| compound | symmetry | method | remark | result |
|---|---|---|---|---|
| Ca3Li4N6Sn2 | No. 12 | HSE06 hybrid DFT | - | computed minimum direct energy gap 2.46 eV; computed E_g (with SOC) 2.47 eV; computed minimum direct band gap with spin-orbit coupling 2.47 eV |
| HI2Tl2 | No. 12 | HSE06 hybrid DFT | - | computed minimum direct energy gap 2.58 eV; computed E_g (with SOC) 2.22 eV; computed minimum direct band gap with spin-orbit coupling 2.22 eV |
| AgNaPRb | No. 11 | HSE06 hybrid DFT | - | computed minimum direct energy gap 1.84 eV; computed E_g (with SOC) 1.51 eV |
| AsKZn | No. 187 | r2SCAN+rVV10 | - | computed minimum direct energy gap 0.86 eV |
| Nb2Ni3S8 | No. 55 | r2SCAN meta-GGA | - | computed minimum direct energy gap 0.64 eV |
| Ca3EuO12Zr4 | No. 6 | HSE06 hybrid DFT | - | computed minimum direct energy gap 1.97 eV |
| Ag2PS3 | No. 14 | HSE06 hybrid DFT | - | computed minimum direct energy gap 3.06 eV; computed E_g (with SOC) 2.98 eV |
| C26H20N4O18Tb2 | No. 2 | r2SCAN+rVV10 | 4f levels left out | computed minimum direct energy gap 3.48 eV |
| C7H19Cl2N3OPtS | No. 9 | r2SCAN+rVV10 | - | computed minimum direct energy gap 3.18 eV; computed E_g (with SOC) 3.10 eV |
| Al3Cl12Tb | No. 151 | HSE06 hybrid DFT | 4f levels left out | computed minimum direct energy gap 5.65 eV |
| AgAlP2S6 | No. 43 | HSE06 hybrid DFT | - | computed minimum direct energy gap 3.16 eV; computed E_g (with SOC) 3.15 eV |
| Nd7O4Se8V | No. 55 | HSE06 hybrid DFT | 4f levels left out | computed minimum direct energy gap 2.31 eV |
| PbCoOsO6 | P312 | HSE06 hybrid DFT | - | computed minimum direct energy gap 0.88 eV |
| C8H8N18O8 | No. 2 | HSE06 hybrid DFT | - | computed minimum direct energy gap 2.87 eV; computed E_g (with SOC) 2.86 eV |
| As2Ba2OZn2 | No. 12 | HSE06 hybrid DFT | - | computed minimum direct energy gap 1.48 eV; computed E_g (with SOC) 1.42 eV |
| AuGaLa2Se5 | No. 36 | HSE06 hybrid DFT | - | computed minimum direct energy gap 1.10 eV; computed E_g (with SOC) 1.03 eV; computed minimum direct band gap with spin-orbit coupling 1.03 eV |